| formula | symmetry | case | theory | remark | result |
|---|---|---|---|---|---|
| BaBe2Ge2 | I4/mmm | (112) surface | DFT-PBE | - | E_surf 0.54 J m⁻² |
| B2 GaIr | - | (100) slab | DFT-PBE | - | E_vac − EF 4.29 eV |
| aluminum-doped 4H-SiC with a doping concentration of 10^18.4 cm⁻³, annealed at 1200 °C after growth at 1700 °C, an anion share of 1 and a hydrogen pressure of 10^−1 bar | - | - | HSE06 defect energies in mass action | hydrogen from H2 or its compound with the anion, whichever gives it the lower chemical potential | log10 of the hole concentration in cm⁻³ 17.34; common logarithm of the compensating charge per cubic centimetre 12.83; supersaturation Δμ -0.918 eV |
| Cr2AsP | No. 51 | - | DFT (r2SCAN) | - | volume per atom 15.6 A^3/atom |
| In4AsP3 at a strain of +1.75% | - | - | VASP (HSE06, coarse mesh) | - | log10 of the direct Auger recombination coefficient for electrons -30.30 cm⁶/s; energy of the lowest X or L valley above the Γ valley 0.897 eV |
| CuBr doped to 10^15 cm⁻³ with lithium and grown at 150 °C with the anion chemical potential a fraction 1 of the way from the anion-poor to the anion-rich limit | - | - | HSE (33% exact exchange) defect energies with mass action | - | log10 of the hole concentration in cm⁻³ 18.82; supersaturation Δμ -0.549 eV |
| Ir electrode separated from the Si(110) substrate by 2 AlP planes | - | - | DFT-PBEsol | - | log₁₀ of the areal density of midgap states 13.62 per eV and cm²; interfacial work of separation 2.11 J m⁻² |
| KCs2H3 | No. 123 | - | r2SCAN+rVV10 | - | volume per atom 24.2 A^3/atom |
| AlCuP2S6 | No. 147 | - | HSE06+D3 | - | theoretical band gap 3.19 eV |
| ZnSe doped to 10^18 cm⁻³ with lithium and grown at 1000 °C with the anion chemical potential a fraction 1 of the way from the anion-poor to the anion-rich limit | - | - | Our DFT code (r2SCAN) | - | log10 of the hole concentration in cm⁻³ 18.16; log₁₀(solubility/cm⁻³) 20.61; supersaturation Δμ -1.03 eV |
| GaAs: GaAs with 1 As, 1 Zn and 1 H added, and 2 Ga removed, in charge state −2, structure 855c45 | - | - | DFT (r2SCAN) | - | energy relative to the starting structure -3.69 eV |
| AlGa7Be3I16 | No. 1 | gap: HSE06, wavelength: 589, thickness: 500 | r2SCAN+rVV10 with independent particles and HSE06's gap, at 589 nm | - | refractive index n at 589 nm (below the direct band gap) 2.49; birefringence at 589 nm (if below the direct band gap) 0.053 |
| alpha-PbO2 | No. 60 | (111) slab | r2SCAN+rVV10 | - | E_surf 1.17 J m⁻² |
| GaInPAs on Ga3InAs4 (ε = +0.75%) with cation-first stacking | - | - | DFT-PBEsol | - | magnitude of the barrier strain 0.767 % |
| Ca(HF)(AsF6)2 | P21/c | - | DFT (r2SCAN) | - | E_f -2.59 eV per atom |
| Pb2PtRhCs | No. 12 | - | DFT-PBE | - | density ρ 9.14 g/cm3; cohesion energy 3.73 eV per atom; total DOS at the Fermi energy 0.29 per eV per atom |
| SrSiF6 | No. 132 | - | r2SCAN+U ΔSCF, scaled to measurement | - | predicted lowest 4f → 5d excitation energy of Eu²⁺ 3.51 eV |
| LuOs2As2 | I4/mmm | - | r2SCAN+rVV10 | - | volume per atom 17.2 A^3/atom |
| CdI2-type GeI2 | No. 164 | (0001) slab | optB86b-vdW | - | E_vac − E_VBM 5.96 eV |
| MgInBr3 | Pnma | - | r2SCAN+rVV10 | - | density ρ 4.47 g/cm3; energy relative to competing phases 4 meV per atom; cohesion energy 3.10 eV per atom |
| Ca2NdNbO6 | R3 | - | DFT (r2SCAN) | 4f moments left out | magnetization M 0.00 μB/atom |
| NbTaC2 | No. 141 | - | DFT (r2SCAN) | - | magnetization M 0.00 μB/atom |
| HfO2: monoclinic HfO2 with 1 N, 1 Si and 1 H added, and 1 O removed, in charge state +2, structure 31a672 | - | - | DFT (r2SCAN) | - | energy relative to the starting structure -1.73 eV |
| Ta4Nb2Hg2C3 | R-3m | - | DFT (r2SCAN) | - | mean specific surface energy of the Wulff polyhedron 1.10 J m⁻²; Wulff area ratio A_{hkl}/A_total for the dominant form 60 %; flatness of the minimum-surface-energy crystal shape 3.31; degree of elongation of the equilibrium particle shape 1; equilibrium morphology sphericity 0.69; formation energy of a 5-nanometer particle -0.315 eV per atom |
| ReVO6 | No. 5 | - | r2SCAN+rVV10 | - | density ρ 5.62 g/cm3; energy relative to competing phases 14 meV per atom; cohesion energy 5.76 eV per atom |
| ZnK2O2 | No. 72 | - | DFT (r2SCAN) | - | E_f -1.49 eV per atom |
| MoS2: monolayer MoS2 with 3 Mo removed, structure 3ef066 | - | - | Our DFT code (PBEsol) | - | energy relative to the starting structure 0.58 eV |
| Cu2P2Cl | No. 14 | - | r2SCAN+rVV10 | - | magnetization M 0.00 μB/atom |
| 16 µm thick 2H-Al2GaInN4 layer with a doping concentration of 2 × 10¹⁵ cm⁻³ | - | - | Quantum ESPRESSO (PBE) | - | VBR 3570 V; common logarithm of the tunnelling current at the onset of breakdown 3.77 A/cm²; field strength for an electron impact ionisation rate of 10⁴ per cm 3.15 MV/cm; hole impact ionization threshold energy 2.67 eV |
| LaOS | No. 64 | - | G₀W₀@r2SCAN (with r2SCAN's spin-orbit coupling added) | - | theoretical lowest direct energy gap at the G0W0 level including spin–orbit interaction 3.87 eV; theoretical Eg,dir − Eg (G0W0+SOC) 0.67 eV |
| PbGeP2S6 | No. 4 | (10-1) slab | r2SCAN+rVV10 | - | semi-local DFT ionization potential (IP) 6.00 eV; semilocal electron affinity χ = E_vac − EC 3.83 eV |
| Ga3InAs4 at +0.45% strain | - | - | HSE with spin-orbit coupling, exact exchange interpolated by composition | - | energy of the lowest X or L valley above the Γ valley 0.564 eV |